Computed values

r²SCAN+U predicts that F3InV [R-3] has a magnetic moment per atom of 0.00 μ_B/atom.
PBE gives NdTl [Pm-3m] (remark: 4f moments left out) a magnetic moment per atom of 0.00 μ_B/atom.
r²SCAN+D4 gives β-CCuNS [P6_3mc] a magnetic moment per atom of 0.00 μ_B/atom.
r2SCAN gives OsIrCu2Zn4 [Amm2] a magnetic moment per atom of 0.00 μ_B/atom.
r2SCAN gives Ti2W5Ru [P4/mmm] a magnetic moment per atom of 0.00 μ_B/atom.
r2SCAN gives FeSbO4 [I41md] a magnetic moment per atom of 0.00 μ_B/atom.
r2SCAN gives CuP2O6 [C2] (remark: the magnetic order is undecided) a magnetic moment per atom of 0.11 μ_B/atom.
r2SCAN predicts that AgLaZn3 [Cmcm] has a magnetic moment per atom of 0.00 μ_B/atom.
r2SCAN gives As3LuY2 [P-3m1] a magnetic moment per atom of 0.00 μ_B/atom.
r2SCAN predicts that NpPt2Si2 [P4/nmm] (remark: the magnetic order is undecided) has a magnetic moment per atom of 0.00 μ_B/atom.
r²SCAN+rVV10 predicts that NiHf2Te4 [Pm] has a magnetic moment per atom of 0.00 μ_B/atom.
r2SCAN predicts that 2H-LiNbSe2 has a magnetic moment per atom of 0.00 μ_B/atom.
r²SCAN+U predicts that LiNd3NiO8Yb [C2] (remark: 4f moments left out) has a magnetic moment per atom of 0.00 μ_B/atom.
r²SCAN+rVV10 gives KORb [P4/nmm] a magnetic moment per atom of 0.00 μ_B/atom.
r2SCAN gives CoFeTi2 [Fm-3m] a magnetic moment per atom of 0.24 μ_B/atom.
PBE predicts that MnPd3N [Pm-3m] has a magnetic moment per atom of 0.00 μ_B/atom.
rev-vdW-DF2 predicts that BrMgSbSe2 [C2/m] has a magnetic moment per atom of 0.00 μ_B/atom.
PBE predicts that O4RhV [Cmmm] has a magnetic moment per atom of 0.00 μ_B/atom.
r2SCAN gives F2O2Rb2Sn [I4/mmm] a magnetic moment per atom of 0.00 μ_B/atom.
r²SCAN+rVV10 predicts that Br2FIMn2 [Cm] has a magnetic moment per atom of 0.00 μ_B/atom.
r2SCAN predicts that Cr2O6Re [P4_2/mnm] has a magnetic moment per atom of 0.78 μ_B/atom.
r2SCAN predicts that CuIn2Li3Zn2 [I-4m2] has a magnetic moment per atom of 0.00 μ_B/atom.
r²SCANh gives AuCsO2 [Immm] a magnetic moment per atom of 0.00 μ_B/atom.
r²SCAN+rVV10 gives CSe2Ta2 [P3m1] a magnetic moment per atom of 0.00 μ_B/atom.
r2SCAN gives NiSr6Zn3 [Immm] a magnetic moment per atom of 0.02 μ_B/atom.
r²SCAN+U+rVV10 gives Cl5MnW [C222_1] a magnetic moment per atom of 0.00 μ_B/atom.
r2SCAN gives Pb2AlTaO6 [Fm-3m] a magnetic moment per atom of 0.00 μ_B/atom.
r2SCAN gives InPd6Sm [Fm-3m] (remark: 4f moments left out) a magnetic moment per atom of 0.00 μ_B/atom.
HSEsol gives double perovskite Cs2AgGaBr6 [Fm-3m] a magnetic moment per atom of 0.00 μ_B/atom.
r2SCAN predicts that Ba2BiF [I4/mmm] has a magnetic moment per atom of 0.00 μ_B/atom.
r²SCAN+rVV10 gives LaPS4Th2 [Pna2_1] a magnetic moment per atom of 0.00 μ_B/atom.
r2SCAN gives Li6NbO6Tl [R-3m] a magnetic moment per atom of 0.00 μ_B/atom.